According to DFT (r2SCAN), CoAu7Si2 in I4/mmm (fixed CoPt7Si2 cell) (remark: doubtful: the run may have ended in a false, metastable or unconverged electronic or spin state) has a density of states within about 0.2 eV of the Fermi level of 0.629 states/eV per atom and a spin polarisation near the Fermi level of -52.61 %.

According to DFT (LDA), CdY in Pm-3m (fixed ZnY cell) has a density of states within about 0.2 eV of the Fermi level of 1.349 states/eV per atom and a mean Fermi velocity of 2.466 10⁵ m/s.

According to r2SCAN+D3(BJ)-ATM, ordered AgCdIn0.5Ga0.5 in Pm has a density of states within about 0.2 eV of the Fermi level of 0.287 states/eV per atom.

According to DFT-PBEsol, Cu3Pt3NiSn in Amm2 has a density of states within about 0.2 eV of the Fermi level of 0.548 states/eV per atom.

According to r2SCAN+SOC, ordered LaPd2Ga0.5Al1.5 in P-4m2 (under uniaxial strain of -3.6% in the [001] direction, other dimensions fixed) has a density of states within about 0.2 eV of the Fermi level of 0.549 states/eV per atom and a uniaxial stress, positive in tension of -5.472 GPa.

At the DFT (r2SCAN) level, Mo3Ir2NiSi3 in P3m1 shows a density of states within about 0.2 eV of the Fermi level of 0.493 states/eV per atom, a shear modulus (Hill average) of 39.20 GPa, a Young's modulus (Hill average) of 110.5 GPa, an elastic constant C11 of 236.0 GPa, an elastic constant C12 of 186.5 GPa and an elastic constant C13 of 167.8 GPa.

At the DFT-PBEsol level, Sc3SiCP2N in Pm shows a density of states within about 0.2 eV of the Fermi level of 0.059 states/eV per atom.

At the DFT (r2SCAN) level, Hf4IrRhCo2 in Amm2 shows a density of states within about 0.2 eV of the Fermi level of 0.422 states/eV per atom.

At the DFT-PBEsol level, HfCo2Ni2In3 in P-4m2 shows a density of states within about 0.2 eV of the Fermi level of 0.812 states/eV per atom, a spin polarisation near the Fermi level of -16.12 % and a largest spin moment on one atom of 0.403 μB.

According to SCAN, K2LaRuO6 in Fm-3m has a density of states within about 0.2 eV of the Fermi level of 0.473 states/eV per atom.

According to DFT (r2SCAN), Ru5Co in Pmmm has a density of states within about 0.2 eV of the Fermi level of 1.115 states/eV per atom.

At the DFT-PBEsol level, Ta3Cr5 in Cmmm (-1.5% uniaxial deformation along [010]) shows a density of states within about 0.2 eV of the Fermi level of 0.681 states/eV per atom, an energy relative to the unstrained cell of 1.887 meV/atom and a uniaxial stress, positive in tension of -2.991 GPa.